Task: estimate the r2SCAN + spin-orbit coupling result for CrNaRb<sub>2</sub>F<sub>6</sub> [Fm-3m].
Answer: orbital contribution to the Cr magnetic moment with spins oriented along the a axis -0.025 μ_B

Q: What does r2SCAN give for ScHfPd4Ga2 [P-6m2]?
A: The free-carrier plasma energy without interband screening is 4.71 eV, the lowest of the three principal unscreened plasma energies is 3.24 eV, the lowest-energy plasmon is 13.01 eV, the solar absorptance α<sub>s</sub> (opaque) is 44 %, the visible light transmittance of a 10 nm film is 44 % and the hyperbolic bandwidth is 0.00 eV.